Computed values

| compound | system | functional | remark | result |
|---|---|---|---|---|
| amorphous Al2O3 with 7.2×10¹⁴ OH/cm² | WOCl4 adsorbed, supercell area of 1.11 nm² | transition-state theory on ωB97M-V//r2SCAN+rVV10 | not checked against measurements; includes a surface proton's move; one patch of a glass that a learned potential made; the slab has a lower form | molecular desorption activation energy from the local Arrhenius slope at 250 °C 1.73 eV; log10 of the rate constant for non-dissociative desorption in s⁻¹ at 150 °C -2.6; log10 of the rate constant for non-dissociative desorption in s⁻¹ at 250 °C 1.3; log10 of the rate constant for non-dissociative desorption in s⁻¹ at 350 °C 4.0; log10 of the rate constant for non-dissociative desorption in s⁻¹ at 450 °C 5.9 |
| clean W(110) surface | tetrakis(dimethylamido)molybdenum adsorbed on a full inhibitor layer of butanethiol (bound by BuSH → C4H9* + S* + ½ H2; 2.7 per nm²), less one molecule per cell,, supercell area of 1.48 nm² | transition-state theory on r2SCAN+rVV10 | not checked against measurements; it binds more strongly between the inhibitors; rates may be too high at low temperature; with estimated vibrations | molecular desorption activation energy from the local Arrhenius slope at 250 °C 1.07 eV; log10(A_des / s⁻¹) for molecular desorption at 250 °C 18.6; log10 of the rate constant for non-dissociative desorption in s⁻¹ at 150 °C 5.9; log10 of the rate constant for non-dissociative desorption in s⁻¹ at 250 °C 8.3; log10 of the rate constant for non-dissociative desorption in s⁻¹ at 350 °C 10.0 |
| amorphous Si3N4 with 4.3 NH2 and 4.3 NH per 100 Å² of surface | PCl3 adsorbed, supercell area of 1.16 nm² | transition-state theory on rev-vdW-DF2//r2SCAN+rVV10 | not checked against measurements; one patch of a glass that a learned potential made; the adsorbed molecule has a nearly broken bond; the slab has a lower form | molecular desorption activation energy from the local Arrhenius slope at 250 °C 0.75 eV; log10 of the rate constant for non-dissociative desorption in s⁻¹ at 150 °C 7.9; log10 of the rate constant for non-dissociative desorption in s⁻¹ at 250 °C 9.6; log10 of the rate constant for non-dissociative desorption in s⁻¹ at 350 °C 10.8; log10 of the rate constant for non-dissociative desorption in s⁻¹ at 450 °C 11.6 |
| amorphous SiO2 with 4.1×10¹⁴ OH/cm² | tricarbonyl(1,3-cyclohexadiene)ruthenium adsorbed on a full inhibitor layer of bis(dimethylamino)dimethylsilane (bound by SiMe2(NMe2)2 + H* → SiC4H12N* + C2H7N; 2.1 per nm²), less one molecule per cell,, supercell area of 1.45 nm² | transition-state theory on HSE06-D3(BJ)//r2SCAN+rVV10 | not checked against measurements; one patch of a glass that a learned potential made; the reference layer relaxed to a lower form; the slab has a lower form; with estimated vibrations | molecular desorption activation energy from the local Arrhenius slope at 250 °C 0.64 eV; log10 of the rate constant for non-dissociative desorption in s⁻¹ at 150 °C 10.4; log10 of the rate constant for non-dissociative desorption in s⁻¹ at 250 °C 11.9; log10 of the rate constant for non-dissociative desorption in s⁻¹ at 350 °C 12.9 |
| clean TiN (100) facet | butanethiol adsorbed, supercell area of 1.16 nm² | transition-state theory on optB88-vdW//r2SCAN+rVV10 | not checked against measurements | molecular desorption activation energy from the local Arrhenius slope at 250 °C 0.98 eV; log10 of the rate constant for non-dissociative desorption in s⁻¹ at 150 °C 5.9; log10 of the rate constant for non-dissociative desorption in s⁻¹ at 250 °C 8.2; log10 of the rate constant for non-dissociative desorption in s⁻¹ at 350 °C 9.7; log10 of the rate constant for non-dissociative desorption in s⁻¹ at 450 °C 10.7 |
| clean Ru(0001) surface | bis(cyclopentadienyl)ruthenium adsorbed on a full inhibitor layer of butanethiol (bound by BuSH → C4H9S* + ½ H2; 5.7 per nm²), supercell area of 1.57 nm² | transition-state theory on rev-vdW-DF2//r2SCAN+rVV10 | not checked against measurements; with estimated vibrations | molecular desorption activation energy from the local Arrhenius slope at 250 °C 0.41 eV; log10 of the rate constant for non-dissociative desorption in s⁻¹ at 150 °C 11.4; log10 of the rate constant for non-dissociative desorption in s⁻¹ at 250 °C 12.4; log10 of the rate constant for non-dissociative desorption in s⁻¹ at 350 °C 13.0 |
| amorphous HfO2 with a surface F density of 6.7 nm⁻² | aniline adsorbed, supercell area of 1.19 nm² | transition-state theory on ωB97M-V//r2SCAN+rVV10 | not checked against measurements; includes a rearrangement of the surface; one patch of a glass that a learned potential made; the slab has a lower form | molecular desorption activation energy from the local Arrhenius slope at 250 °C 1.42 eV; log10 of the rate constant for non-dissociative desorption in s⁻¹ at 150 °C 0.6; log10 of the rate constant for non-dissociative desorption in s⁻¹ at 250 °C 3.8; log10 of the rate constant for non-dissociative desorption in s⁻¹ at 350 °C 6.0; log10 of the rate constant for non-dissociative desorption in s⁻¹ at 450 °C 7.6 |